When a Zn atom (bonded to 4 O; 3.98 Å from the defect) at an O vacancy holding one H (charge -1; as H on metal; the missing O was bonded to 1 In and 3 Zn; nearest metals Zn at 2.0 Å, Zn at 2.1 Å, Zn at 2.4 Å, In at 2.5 Å and Zn at 3.1 Å) in amorphous oxide of In and Zn in the atomic ratio 1:3 is calculated with r²SCAN (remark: such values missed their lab check; a learned potential made the glass; it may ionize in a larger cell; metals trap two of the electrons, and in HSE06 such forms are almost never as stable as charge +1; includes a lasting rearrangement of the glass), the electric quadrupole interaction constant C_Q(⁶⁷Zn) is 24.3 MHz and the asymmetry η_Q of the quadrupole coupling tensor is 0.73. When the gas-phase dissociative ionization e⁻ + CoMe(CO)4 → CoMe(CO)3⁺ + CO + 2 e⁻ is calculated with B2GP-PLYP-D3(BJ)//ωB97X-D3(BJ) (remark: not checked against measurements; the double hybrid and the other functionals disagree), the E_th (thermochemical, 0 K) is 10.21 eV.